Calculated properties

According to PBEsol, ZrAuZn4 in P6/mmm, no. 191 has a formation energy from the elements of -0.29 eV atom⁻¹.